| crystal | space group | system | measured | theory | remark | result |
|---|---|---|---|---|---|---|
| trigonal Al2NP | #156 | neutral N-on-P antisite (NP), 36-atom supercell | - | PBE+D4 | - | calculated HOMO-LUMO energy gap ΔEHL 0.000 eV |
| orthorhombic VTa | #65 | - | - | DFT (PBEsol) | doubtful: it includes the strain energy of another functional's geometry | enthalpy of formation 0.10 eV/atom |
| (11-20) rhombohedral magnesium silicon nitride surface | #166 | 5.7 Å thick film | - | DFT (PBEsol) | - | surface energy per unit area 1.99 J/m2 |
| (11-20) trigonal Ga3InP4 surface | #156 | 4.0 Å thick film | - | HSE06@PBE | - | ionization energy 6.21 eV |
| Sb2S3 | C2/m | - | Sb2S3 (black, Pnma): density = 4.64 g/cm³ (298 K) | PBE+D3(BJ) | - | lattice parameter a 6.720 Å; b 3.879 Å; lattice parameter c 9.334 Å; density ρ 4.777 g/cm3; mean nearest-neighbour (NN) spacing 2.704 Å; average distance d_avg from S to the 3 nearest atoms 2.732 Å |
| α-silicon nitride | #159 | O substitutional on N (ON) (site 4 of 4), on 1 of 16 sublattice sites | - | DFT (PBE) | doubtful: it includes the strain energy of another functional's geometry | ΔE_sub 1.30 eV |
| (110) indium antimonide surface | - | 7.0 Å thick film | - | SevenNet-0 (machine-learned potential) | - | surface energy per unit area 0.32 J/m2 |
| monoclinic ZrSi3O8 | #5 | N substitutional on O (NO) (site 2 of 4), on 1 of 16 sublattice sites | - | PW91 | doubtful: it includes the strain energy of another functional's geometry | ΔE_sub 5.27 eV |
| cubic BaZrO3 | Pm-3m | V substituting for Zr, 1 in 8 | - | DFT (PBE) | - | net spin magnetic moment per cell 0.999 Bohr magnetons; highest spin moment of any atom 0.932 Bohr magnetons |
| (11-20) rhombohedral GeSiCSn surface | #160 | 7.5 Å thick film | - | DFT (PBE) | doubtful: it includes the strain energy of another functional's geometry | surface energy per unit area 1.05 J/m2 |
| orthorhombic Sn3HfO8 | #21 | neutral Sn monovacancy (VSn) (site 1 of 2), 36-atom supercell | - | r²SCAN+rVV10 | - | calculated largest energy gap near the Fermi level 2.045 eV; calculated HOMO-LUMO energy gap ΔEHL 0.261 eV |
| rock-salt MgS | Fm-3m | neutral O interstitial, 32-atom cell | - | HSE06@PBE | - | calculated largest energy gap near the Fermi level 3.843 eV; calculated HOMO-LUMO energy gap ΔEHL 3.843 eV |
| rhombohedral Ga3AlIn2Sc2O12 | #146 | - | - | DFT (PBE) | - | volume per atom 11.0 Å³ per atom |
| (100) tetragonal GeSiO4 surface | #113 | 8.6 Å thick film | - | DFT (LDA) | - | electron affinity (EA) 5.58 eV |
| monoclinic Zn2Mg2SeTe3 | #6 | - | - | DFT (PBEsol) | - | average distance d_avg from Zn to the 4 nearest atoms 2.614 Å |
| (10-10) rhombohedral InScF6 surface | #148 | 4.9 Å thick film | - | DFT (r2SCAN) | doubtful: the cells may differ in a second way, such as a distortion that only some of them made, so their differences needn't come from the stated change | electron affinity (EA) 4.66 eV |
| (100) orthorhombic In3PAsSb surface | #44 | 8.6 Å thick film | - | DFT (LDA) | - | calculated min. direct gap 0.598 eV |
| trigonal NiCoRu | #156 | - | - | DFT (PBEsol) | doubtful: it includes the strain energy of another functional's geometry | enthalpy of formation 0.18 eV/atom |
| (100) orthorhombic ruthenium diboride surface | - | 5.7 Å thick film | - | DFT (PBEsol) | - | mean nearest-neighbour (NN) spacing 1.852 Å; height difference between the highest and lowest nuclei in the film 4.112 Å; minimum interatomic distance 1.699 Å |
| HfZr2CN2 | P-3m1 | (10-10) surface, 5.6 Å film | - | DFT (r2SCAN) | - | electronic density of states near the Fermi level (within about 0.2 eV) 0.501 states/eV per atom |
| triclinic Ga2TeS2 | #1 | - | - | PET-OMAD-S (machine-learned potential) | - | shear modulus (VRH average) 16.60 GPa; VRH Young's modulus 41.35 GPa; max. Γ phonon freq. (computed cell) 372.4 1/cm; formation energy referenced to the Cc phases of Ga2S3 and Ga2Te3 31.29 meV/atom; Poisson's ratio (Hill) 0.245; polycrystalline P-wave velocity 3.362 km/s |
| monoclinic SnGe3Si2N8 | #6 | - | - | DFT (PBEsol) | doubtful | enthalpy of formation -0.36 eV/atom |
| thortveitite-type In2Ge2O7 | C2/m | (110) surface, 15.9 Å film | - | DFT (LDA) | - | ionization energy 7.54 eV |
| (100) orthorhombic Ge5Si surface | #44 | slab thickness 8.1 Å, H-passivated | - | PBE0@PBE | - | calculated band gap 2.37 eV |